We ran DFT (PBEsol) on ordered Pt<sub>2</sub>Si<sub>0.25</sub>Ge<sub>0.75</sub> in P-6m2 (at 2.5 GPa) and found that its calculated E<sub>gap</sub> is 0.00 eV. When NbHfSe2Te2 in P-6m2 (at 3 GPa) is calculated with DFT (LDA), the average DOS within approximately ±0.2 eV of the Fermi level is 0.710 states/eV per atom. When Au<sub>3</sub>Ag<sub>4</sub>In<sub>5</sub> in Cm (-2.25% biaxial strain in the (010) plane, other dimensions held) is calculated with optB88-vdW, the average DOS within approximately ±0.4 eV of the Fermi level is 0.296 states/eV per atom and the average in-plane stress (tensile positive) is -4.229 GPa. We ran DFT (PBEsol) on LiHgC<sub>12</sub> in P6/mmm and found that its minimum optical phonon frequency ω<sub>min</sub> at the Γ point (imaginary modes negative) is 16.34 1/cm.